DFT results

At the DFT (r2SCAN) level, the inner-shell 3d electrons of Mo atoms in MoW7 [Im-3m] (reference: molybdenum, in space group 229) shows a binding energy E_B (E_F = 0) of 227.86 eV, a core-level ΔE_b of -0.04 eV, an initial-state CLS of -0.06 eV and a screening correction to the initial-state core-level shift of 0.01 eV.
According to DFT (r2SCAN), the inner-shell 2p electrons of Mn atoms in CuAl2-type dimanganese boride (reference: ferromagnetic MnP, in space group 62) has a binding energy E_B (E_F = 0) of 638.68 eV, a core-level ΔE_b of -0.02 eV, an initial-state CLS of -0.07 eV and a screening correction to the initial-state core-level shift of 0.05 eV.
According to DFT (r2SCAN), the inner-shell 3d electrons of Pd atoms in D022 InPd3 (reference: palladium, in space group 225) has a binding energy E_B (E_F = 0) of 335.55 eV, a core-level ΔE_b of 0.47 eV, an initial-state CLS of -0.12 eV and a screening correction to the initial-state core-level shift of 0.60 eV.
According to DFT (r2SCAN), the inner-shell 3d electrons of Sn atoms in D019 SnFe3 [P63/mmc] (reference: white tin, in space group 141) has a binding energy E_B (E_F = 0) of 484.92 eV, a core-level ΔE_b of 0.02 eV, an initial-state CLS of -0.12 eV and a screening correction to the initial-state core-level shift of 0.14 eV.
According to DFT (r2SCAN), the inner-shell 3d electrons of Pd atoms in C15 Pd2Ca (reference: palladium, in space group 225) has a binding energy E_B (E_F = 0) of 335.85 eV, a core-level ΔE_b of 0.77 eV, an initial-state CLS of 0.24 eV and a screening correction to the initial-state core-level shift of 0.53 eV.
According to DFT (r2SCAN), the inner-shell 3d electrons of Y atoms in Y3C4 [P4/mnc] (reference: yttrium, in space group 194) has a binding energy E_B (E_F = 0) of 155.51 eV, a core-level ΔE_b of -0.29 eV, an initial-state CLS of -0.97 eV and a screening correction to the initial-state core-level shift of 0.68 eV.
According to DFT (r2SCAN), the inner-shell 4f electrons of Ir atoms in L12 Ir3V (reference: iridium, in space group 225) has a binding energy E_B (E_F = 0) of 60.55 eV, a core-level ΔE_b of -0.25 eV, an initial-state CLS of -0.33 eV and a screening correction to the initial-state core-level shift of 0.09 eV.
At the DFT (r2SCAN) level, the inner-shell 3d electrons of Te atoms in tsumoite (bismuth monotelluride) (reference: NiTe2, in space group 164) shows a binding energy E_B (E_F = 0) of 572.76 eV, a core-level ΔE_b of 0.14 eV, an initial-state CLS of -0.25 eV and a screening correction to the initial-state core-level shift of 0.39 eV.
According to hybrid DFT (HSE06), the inner-shell 3d5/2 electrons of Zr atoms in β-zirconium monosilicide [Cmcm] has a binding energy E_B (E_F = 0) of 178.15 eV.
According to DFT (r2SCAN), the inner-shell 2p electrons of Zn atoms in ZnPtNiTi [I-4m2] (reference: zinc, in space group 194) has a binding energy E_B (E_F = 0) of 1021.58 eV, a core-level ΔE_b of -0.22 eV, an initial-state CLS of -0.20 eV and a screening correction to the initial-state core-level shift of -0.03 eV.
According to DFT (r2SCAN), the inner-shell 2p electrons of Co atoms in Co3La2 [Cmce] (reference: CoTe2, in space group 164) has a binding energy E_B (E_F = 0) of 778.31 eV, a core-level ΔE_b of 0.25 eV, an initial-state CLS of 0.71 eV and a screening correction to the initial-state core-level shift of -0.45 eV.
At the DFT (r2SCAN) level, the inner-shell 1s electrons of B atoms in iron monoboride [Cmcm] (reference: ZrB2, in space group 191) shows a binding energy E_B (E_F = 0) of 188.09 eV, a core-level ΔE_b of 0.19 eV, an initial-state CLS of 0.43 eV and a screening correction to the initial-state core-level shift of -0.24 eV.